Simulation summary

## Ru2P2SeS (P-1), P-1 order with 57% unlike pairs
r²SCAN results
ΔE relative to the P-1 ordered structure (36% unlike pairs): 4.598 meV atom⁻¹